Calculated properties

compound & case & method & remark & result \\
\hline
Mo(110) with adsorbed Al(CH3)I2 & - & rev-vdW-DF2 & a bond is so stretched that an adsorbate may be little more than its pieces; a pose with a barely broken bond is lower; some starts fell apart, so it may be short-lived & ΔZPE_ads 0.01 eV; q_Bader(ads) -0.38 e; work-function difference between the surface with and without the adsorbate, one adsorbate per 1.12 nm² -0.56 eV; highest harmonic wavenumber of the adsorbate 3014 cm^-1 \\
SiH3Cl on Si-terminated TiSi(210) (b < c < a setting) & - & rev-vdW-DF2 & - & ΔZPE_ads 0 eV; q_Bader(ads) -0.72 e; work-function difference between the surface with and without the adsorbate, one adsorbate per 0.97 nm² 0.16 eV; highest harmonic wavenumber of the adsorbate 2150 cm^-1 \\
CH3C(CH2)NH2 adsorbed on the Si-terminated NiSi2(111) surface & - & rev-vdW-DF2 & - & ΔZPE_ads 0.05 eV; q_Bader(ads) 0.03 e; work-function difference between the surface with and without the adsorbate, one adsorbate per 1.15 nm² -1.25 eV; highest harmonic wavenumber of the adsorbate 3500 cm^-1 \\
Hdmap adsorbed on Cu(111) & Hdmap: 1-dimethylamino-2-propanol & rev-vdW-DF2 & - & ΔZPE_ads 0 eV; q_Bader(ads) 0.04 e; work-function difference between the surface with and without the adsorbate, one adsorbate per 0.9 nm² -0.93 eV; highest harmonic wavenumber of the adsorbate 3653 cm^-1 \\
MoOCl3 on Si-terminated tetragonal MoSi2(112) & - & rev-vdW-DF2 & some starts fell apart, so it may be short-lived & ΔZPE_ads 0.03 eV; q_Bader(ads) -2.27 e; work-function difference between the surface with and without the adsorbate, one adsorbate per 1.24 nm² 0.71 eV; highest harmonic wavenumber of the adsorbate 652 cm^-1 \\
C2H6 on Si-terminated HfSi(210) (b < c < a setting) & - & rev-vdW-DF2 & - & ΔZPE_ads 0.02 eV; q_Bader(ads) -0.04 e; work-function difference between the surface with and without the adsorbate, one adsorbate per 1.07 nm² -0.41 eV; highest harmonic wavenumber of the adsorbate 3019 cm^-1 \\
AlH2Cl on the Al-terminated (001) surface of θ-phase CuAl2 & - & rev-vdW-DF2 & - & ΔZPE_ads 0.06 eV; q_Bader(ads) -0.55 e; work-function difference between the surface with and without the adsorbate, one adsorbate per 1.46 nm² 0.40 eV; highest harmonic wavenumber of the adsorbate 1328 cm^-1 \\
TaBr4 adsorbed on the Al-terminated Al3Ta(110) surface & - & rev-vdW-DF2 & - & ΔZPE_ads 0.02 eV; q_Bader(ads) -1.69 e; work-function difference between the surface with and without the adsorbate, one adsorbate per 1.4 nm² 0.32 eV; highest harmonic wavenumber of the adsorbate 191 cm^-1 \\
Ru(0001) with adsorbed BHCl2 & - & rev-vdW-DF2 & - & ΔZPE_ads -0.02 eV; q_Bader(ads) -0.43 e; work-function difference between the surface with and without the adsorbate, one adsorbate per 1.02 nm² -0.28 eV; highest harmonic wavenumber of the adsorbate 1686 cm^-1 \\
SiBr3I adsorbed on Si-terminated ZrSi2(021) (axes c < a < b) & - & rev-vdW-DF2 & - & ΔZPE_ads 0 eV; q_Bader(ads) -0.22 e; work-function difference between the surface with and without the adsorbate, one adsorbate per 0.92 nm² -0.01 eV; highest harmonic wavenumber of the adsorbate 440 cm^-1 \\
Al(CH3CH(CH2)CH3)Cl2 adsorbate on Al3Ti(110) with Al termination & - & rev-vdW-DF2 & - & ΔZPE_ads -0.01 eV; q_Bader(ads) -1.11 e; work-function difference between the surface with and without the adsorbate, one adsorbate per 1.4 nm² 0.25 eV; highest harmonic wavenumber of the adsorbate 2990 cm^-1 \\
SiF2 adsorbed on Si-terminated tetragonal WSi2(112) & - & rev-vdW-DF2 & - & ΔZPE_ads 0.06 eV; q_Bader(ads) -0.02 e; work-function difference between the surface with and without the adsorbate, one adsorbate per 1.24 nm² 0.33 eV; highest harmonic wavenumber of the adsorbate 840 cm^-1 \\
Ni/Si-terminated NiSi(111) with adsorbed SiCl4 & - & rev-vdW-DF2 & - & ΔZPE_ads 0.02 eV; q_Bader(ads) -0.04 e; work-function difference between the surface with and without the adsorbate, one adsorbate per 1.16 nm² -0.16 eV; highest harmonic wavenumber of the adsorbate 595 cm^-1 \\
Al/Ir-terminated IrAl(110) with adsorbed CH3F & - & rev-vdW-DF2 & - & ΔZPE_ads 0.03 eV; q_Bader(ads) -0.09 e; work-function difference between the surface with and without the adsorbate, one adsorbate per 1.02 nm² -0.75 eV; highest harmonic wavenumber of the adsorbate 3082 cm^-1 \\
CH3Cl adsorbed at the Si-terminated (011) face of MnP-structured RhSi, with axes b < a < c & - & rev-vdW-DF2 & - & ΔZPE_ads 0.02 eV; q_Bader(ads) 0.03 e; work-function difference between the surface with and without the adsorbate, one adsorbate per 1.58 nm² -0.39 eV; highest harmonic wavenumber of the adsorbate 3089 cm^-1 \\
SiClF3 adsorbed on C54-TiSi2(111) with Si termination & - & rev-vdW-DF2 & - & ΔZPE_ads 0.02 eV; q_Bader(ads) -0.05 e; work-function difference between the surface with and without the adsorbate, one adsorbate per 1.36 nm² 0.03 eV; highest harmonic wavenumber of the adsorbate 961 cm^-1 \\
Ti(N(CH3)2)4 adsorbed on Al-terminated γ-TiAl(110) & - & rev-vdW-DF2 & - & ΔZPE_ads 0.13 eV; q_Bader(ads) -0.68 e; work-function difference between the surface with and without the adsorbate, one adsorbate per 1.83 nm² -1.00 eV; highest harmonic wavenumber of the adsorbate 3032 cm^-1 \\
Ir(211) with adsorbed O2 & - & rev-vdW-DF2 & - & ΔZPE_ads 0.04 eV; q_Bader(ads) -0.71 e; work-function difference between the surface with and without the adsorbate, one adsorbate per 1.09 nm² 0.31 eV; highest harmonic wavenumber of the adsorbate 591 cm^-1 \\
NbI5 adsorbed on the Si-terminated NbSi2(10-12) surface & - & rev-vdW-DF2 & some starts fell apart, so it may be short-lived & ΔZPE_ads 0.01 eV; q_Bader(ads) -0.67 e; work-function difference between the surface with and without the adsorbate, one adsorbate per 1.53 nm² 0.32 eV; highest harmonic wavenumber of the adsorbate 182 cm^-1 \\
Al/Co-terminated CoAl(110) with adsorbed CH3NHCCH & - & rev-vdW-DF2 & - & ΔZPE_ads 0.06 eV; q_Bader(ads) -0.98 e; work-function difference between the surface with and without the adsorbate, one adsorbate per 0.91 nm² -1.01 eV; highest harmonic wavenumber of the adsorbate 3355 cm^-1 \\
(CH3)2NNH2 adsorbed on (10-11)-oriented ε-TaN terminated by nitrogen atoms & - & rev-vdW-DF2 & - & ΔZPE_ads 0.08 eV; q_Bader(ads) 0.06 e; work-function difference between the surface with and without the adsorbate, one adsorbate per 1.12 nm² -1.28 eV; highest harmonic wavenumber of the adsorbate 3298 cm^-1 \\
Rh(111) with adsorbed Al(CH3)2Cl & - & rev-vdW-DF2 & some starts fell apart, so it may be short-lived & ΔZPE_ads 0.01 eV; q_Bader(ads) 0.69 e; work-function difference between the surface with and without the adsorbate, one adsorbate per 1.01 nm² -0.21 eV; highest harmonic wavenumber of the adsorbate 3012 cm^-1 \\
CH3CHNCH3 adsorbed on the Al-terminated RuAl(100) surface & - & rev-vdW-DF2 & - & ΔZPE_ads 0.01 eV; q_Bader(ads) -1.61 e; work-function difference between the surface with and without the adsorbate, one adsorbate per 1.07 nm² 0.02 eV; highest harmonic wavenumber of the adsorbate 2986 cm^-1 \\
H2O adsorbed on CsCl-type RuSi(110) with Ru/Si termination & - & rev-vdW-DF2 & - & ΔZPE_ads 0.07 eV; q_Bader(ads) 0.03 e; work-function difference between the surface with and without the adsorbate, one adsorbate per 0.97 nm² -0.57 eV; highest harmonic wavenumber of the adsorbate 3661 cm^-1 \\